First-principles data

formula	system	functional	remark	result
rutile TiO₂ with 2 Al_Ti and 1 V_O per 16-f.u. cell	lowest arrangement found, (101) film at 0% biaxial strain, space group Fmm2, the ideal rutile cell's axes	r2SCAN+rVV10	not checked against measurements; functionals give different space groups; for one orientation of the dopants; undoped rutile TiO2 comes out much too soft; includes local shifts around the defects	average Ti polar off-centering along a 0.034 Å; average b-axis polar displacement of titanium atoms 0.034 Å; mean Ti polar displacement along the c axis 0.000 Å
Zn-doped anatase TiO₂ with 1 Zn substituting for Ti and 1 oxygen vacancy per 12 formula units	lowest-energy ordering found, mechanically free, monoclinic Cm, ideal anatase axes chosen so that a ≤ b	r2SCAN+rVV10	not checked against measurements; an anion lies between two sites, so this means little; includes local shifts around the defects	average Ti polar off-centering along a 0.000 Å; average b-axis polar displacement of titanium atoms 0.008 Å; mean Ti polar displacement along the c axis 0.015 Å; formal-charge ionic polarization 4.2 μC/cm2
TiO₂:Ga,Cl (rutile, 1 Ga_Ti + 1 Cl_O in 8 f.u.)	most stable of the configurations tested, unstressed, monoclinic Cm, axes as in ideal rutile with a ≤ b	LDA	not checked against measurements; undoped rutile TiO2 comes out much too soft; includes local shifts around the defects	average Ti polar off-centering along a 0.064 Å; average b-axis polar displacement of titanium atoms 0.064 Å; mean Ti polar displacement along the c axis 0.059 Å
perovskite CaTiO3 with 3 La for Ca and 3 Al for Ti in 8 formula units	one quasi-random cell, stress-free, space group P1, pseudocubic axes a ≤ b ≤ c	r2SCAN+rVV10	not checked against measurements; the perovskite cell's tilts and polarity may come from its cation order; includes local shifts around the defects	average Ti polar off-centering along a 0.000 Å; average b-axis polar displacement of titanium atoms 0.024 Å; mean Ti polar displacement along the c axis 0.047 Å
TiO₂:La,F (rutile, 2 La_Ti + 2 F_O in 8 f.u.)	most stable of the configurations tested, unstressed P1 structure, axes as in ideal rutile with a ≤ b	LDA	not checked against measurements; the rutile cell is partly reconstructed; undoped rutile TiO2 comes out much too soft; includes local shifts around the defects	average Ti polar off-centering along a 0.004 Å; average b-axis polar displacement of titanium atoms 0.031 Å; mean Ti polar displacement along the c axis 0.018 Å; formal-charge ionic polarization 6.4 μC/cm2
layered perovskite Sr₄Ti₃O₁₀ (Ruddlesden-Popper) with 2 La in place of Sr and 2 Al in place of Ti for every 2 formula units	lowest arrangement found, stress-free, space group C2, the ideal Ruddlesden-Popper cell's axes a ≤ b	r2SCAN+rVV10	not checked against measurements; functionals disagree on whether it's polar; includes local shifts around the defects	average Ti polar off-centering along a 0.000 Å; average b-axis polar displacement of titanium atoms 0.000 Å; mean Ti polar displacement along the c axis 0.014 Å; formal-charge ionic polarization 1.5 μC/cm2
Ba-doped SrTiO₃ perovskite (1 Ba replacing Sr per 4 f.u.)	Pm phase under (001) epitaxial strain of +3%, referred to pseudocubic axes a ≤ b	LDA	not checked against measurements; for one orientation of the dopants; omits the quantum motion that keeps real SrTiO3 non-polar; includes local shifts around the defects	average Ti polar off-centering along a 0.142 Å; average b-axis polar displacement of titanium atoms 0.141 Å; mean Ti polar displacement along the c axis 0.000 Å
perovskite SrTiO₃ with 1 Sr replaced by La and 1 Ti by Al in a supercell of 4 formula units	lowest arrangement found, (110) film clamped to the lattice of SrRuO3, space group P1, pseudocubic axes a ≤ b	r2SCAN+rVV10	not checked against measurements; functionals disagree on how polar it is; for one orientation of the dopants; its symmetry isn't settled; omits the quantum motion that keeps real SrTiO3 non-polar; includes local shifts around the defects	average Ti polar off-centering along a 0.010 Å; average b-axis polar displacement of titanium atoms 0.002 Å; mean Ti polar displacement along the c axis 0.007 Å
perovskite CaTiO3 with 1 Ti for Ca and 1 Ca vacancy in 8 formula units	lowest arrangement found, stress-free, space group Pmm2, pseudocubic axes a ≤ b ≤ c	r2SCAN+rVV10	not checked against measurements; includes local shifts around the defects	average Ti polar off-centering along a 0.000 Å; average b-axis polar displacement of titanium atoms 0.000 Å; mean Ti polar displacement along the c axis 0.239 Å
Ba/Ta co-substituted anatase TiO₂ with 1 Ba and 2 Ta on the Ti sublattice per 16 f.u.	space group P1, fully optimized lattice, most stable atomic arrangement found, axes referred to ideal anatase with a ≤ b	r2SCAN+rVV10	not checked against measurements; includes local shifts around the defects	average Ti polar off-centering along a 0.018 Å; average b-axis polar displacement of titanium atoms 0.018 Å; mean Ti polar displacement along the c axis 0.005 Å
perovskite-type SrTiO₃	(001) film clamped to the lattice of SrNbO3, space group Ima2, pseudocubic axes a ≤ b	LDA	not checked against measurements; omits the quantum motion that keeps real SrTiO3 non-polar	average Ti polar off-centering along a 0.138 Å; average b-axis polar displacement of titanium atoms 0.138 Å; mean Ti polar displacement along the c axis 0.000 Å
(Y, H) co-doped anatase TiO₂ (1 Y_Ti + 1 H_i in 8 f.u.)	space group P1, fully optimized lattice, most stable atomic arrangement found, axes referred to ideal anatase with a ≤ b	PBEsol	not checked against measurements; includes local shifts around the defects	average Ti polar off-centering along a 0.012 Å; average b-axis polar displacement of titanium atoms 0.042 Å; mean Ti polar displacement along the c axis 0.039 Å
Sn-doped SrTiO₃ perovskite (3 Sn replacing Ti per 8 f.u.)	single quasirandom supercell with P1 symmetry at zero stress, pseudocubic axes a, b, c from shortest to longest	r2SCAN+rVV10	not checked against measurements; functionals disagree on how polar it is; omits the quantum motion that keeps real SrTiO3 non-polar; includes local shifts around the defects	average Ti polar off-centering along a 0.041 Å; average b-axis polar displacement of titanium atoms 0.040 Å; mean Ti polar displacement along the c axis 0.033 Å
Sn-substituted anatase TiO₂ (3 Sn on Ti sites per 8 formula units)	one SQS realization, zero-stress geometry, s.g. P2, axes in the parent anatase setting with a ≤ b	PBEsol	not checked against measurements; includes local shifts around the defects	average Ti polar off-centering along a 0.002 Å; average b-axis polar displacement of titanium atoms 0.002 Å; mean Ti polar displacement along the c axis 0.000 Å; formal-charge ionic polarization 0.2 μC/cm2
rutile TiO₂ with 2 Al_Ti and 1 V_O per 8-f.u. cell	lowest-energy ordering sampled, (101) thin film, 50% of the misfit with MoO₂ accommodated elastically, P1 structure, undistorted rutile axes	PBEsol	not checked against measurements; undoped rutile TiO2 comes out much too soft; includes local shifts around the defects	average Ti polar off-centering along a 0.060 Å; average b-axis polar displacement of titanium atoms 0.061 Å; mean Ti polar displacement along the c axis 0.046 Å
perovskite SrTiO₃ containing 1 Sr vacancy and 2 interstitial H per 8 formula units	lowest-energy ordering sampled, stress-free Pm structure, pseudocubic axes labeled so that a ≤ b ≤ c	LDA	not checked against measurements; omits the quantum motion that keeps real SrTiO3 non-polar; includes local shifts around the defects	average Ti polar off-centering along a 0.040 Å; average b-axis polar displacement of titanium atoms 0.000 Å; mean Ti polar displacement along the c axis 0.116 Å
perovskite SrTiO₃ with 1 Sr replaced by La and 1 Ti by Al in a supercell of 4 formula units	lowest-energy configuration found, (001) film under +3% biaxial strain, space group P1, pseudocubic axes with a ≤ b	r2SCAN+rVV10	not checked against measurements; for one orientation of the dopants; omits the quantum motion that keeps real SrTiO3 non-polar; includes local shifts around the defects	average Ti polar off-centering along a 0.073 Å; average b-axis polar displacement of titanium atoms 0.091 Å; mean Ti polar displacement along the c axis 0.004 Å
rutile-structured TiO₂ with Ti-site co-substitution of 2 In and 1 Mo per 8-f.u. supercell	lowest-energy configuration found, zero stress, space group Imm2, ideal rutile axes a ≤ b	LDA	not checked against measurements; undoped rutile TiO2 comes out much too soft; includes local shifts around the defects	average Ti polar off-centering along a 0.047 Å; average b-axis polar displacement of titanium atoms 0.047 Å; mean Ti polar displacement along the c axis 0.000 Å
perovskite superlattice with SrTiO₃ and BaZrO₃ layered parallel to the (110) plane	2/2 stacking of cation planes, fully relaxed cell, P2 symmetry, pseudocubic setting a ≤ b	PBEsol	not checked against measurements; omits the quantum motion that keeps real SrTiO3 non-polar	average Ti polar off-centering along a 0.000 Å; average b-axis polar displacement of titanium atoms 0.000 Å; mean Ti polar displacement along the c axis 0.195 Å
rutile TiO2 with 2 Y for Ti and 1 W for Ti in 8 formula units	lowest arrangement found, stress-free, space group Imm2, the ideal rutile cell's axes a ≤ b	r2SCAN+rVV10	not checked against measurements; undoped rutile TiO2 comes out much too soft; includes local shifts around the defects	average Ti polar off-centering along a 0.040 Å; average b-axis polar displacement of titanium atoms 0.040 Å; mean Ti polar displacement along the c axis 0.000 Å
a (001) superlattice of perovskite SrTiO3 and LaAlO3	1 and 1 cation planes in turn, stress-free, space group P4bm, pseudocubic axes a ≤ b	LDA	not checked against measurements; omits the quantum motion that keeps real SrTiO3 non-polar	average Ti polar off-centering along a 0.000 Å; average b-axis polar displacement of titanium atoms 0.000 Å; mean Ti polar displacement along the c axis 0.044 Å; formal-charge ionic polarization 0.5 μC/cm2
Sn-doped BaTiO₃ perovskite (1 Sn replacing Ti per 8 f.u.)	stress-free R3m crystal, a ≤ b ≤ c along the pseudocubic cell edges	PBEsol	not checked against measurements; includes local shifts around the defects	average Ti polar off-centering along a 0.097 Å; average b-axis polar displacement of titanium atoms 0.097 Å; mean Ti polar displacement along the c axis 0.097 Å
Nd-doped anatase TiO₂ with 2 Nd substituting for Ti and 1 oxygen vacancy per 8 formula units	space group P1, fully optimized lattice, most stable atomic arrangement found, axes referred to ideal anatase with a ≤ b	PBEsol	not checked against measurements; the anatase cell is probably only metastable; the anatase cell is partly reconstructed; an anion lies between two sites, so this means little; includes local shifts around the defects	average Ti polar off-centering along a 0.010 Å; average b-axis polar displacement of titanium atoms 0.050 Å; mean Ti polar displacement along the c axis 0.004 Å; formal-charge ionic polarization 3.4 μC/cm2
Ruddlesden-Popper-type Sr₃Ti₂O₇ in which Ti is partly replaced by Al and Nb (1 and 1, respectively, per 2 formula units)	lowest arrangement found, stress-free, space group Amm2, the ideal Ruddlesden-Popper cell's axes a ≤ b	r2SCAN+rVV10	not checked against measurements; includes local shifts around the defects	average Ti polar off-centering along a 0.000 Å; average b-axis polar displacement of titanium atoms 0.000 Å; mean Ti polar displacement along the c axis 0.040 Å; formal-charge ionic polarization 1.0 μC/cm2